Computed values

In<sub>2</sub>O<sub>3</sub> in the amorphous state, O atom (bonded to 4 In; 3.40 Å from the defect) at an O vacancy (charge 0; the missing O was bonded to 3 In; nearest metals In at 1.5 Å, In at 1.8 Å, In at 3.0 Å, In at 3.6 Å and In at 3.7 Å); LAK on r2SCAN geometries (remark: such values missed their lab check; a learned potential made the glass); NQCC C_Q for ¹⁷O: -3.61 MHz
amorphous InGaZnO<sub>4</sub> quenched at 3 K/ps, O atom (bonded to 2 Ga and 1 Zn; 2.65 Å from the defect) at interstitial H (charge +1; as a hydroxyl; nearest metals Ga at 2.4 Å, In at 2.6 Å, Zn at 2.7 Å, Zn at 2.7 Å and Ga at 2.9 Å); HSE06 on r2SCAN geometries (remark: such values missed their lab check; a learned potential made the glass); NQCC C_Q for ¹⁷O: 5.10 MHz
amorphous In-Ga-Zn oxide (In:Ga:Zn = 5:1:6), O atom (bonded to 4 Zn at 1.95 to 2.03 Å), defect-free, quenched sample 1; r2SCAN meta-GGA (remark: such values missed their lab check; a learned potential made the glass); NQCC C_Q for ¹⁷O: -3.81 MHz; electric field gradient asymmetry parameter: 0.38
amorphous oxide with a metal composition of In:Ga:Zn = 2:1:2, O atom (bonded to 1 In and 3 Zn; 3.22 Å from the defect) at an O vacancy (charge 0; the missing O was bonded to 2 In and 2 Zn; nearest metals Zn at 1.6 Å, Zn at 1.7 Å, In at 1.9 Å, In at 2.6 Å and Ga at 3.4 Å); LAK on r2SCAN geometries (remark: such values missed their lab check; a learned potential made the glass); NQCC C_Q for ¹⁷O: 1.48 MHz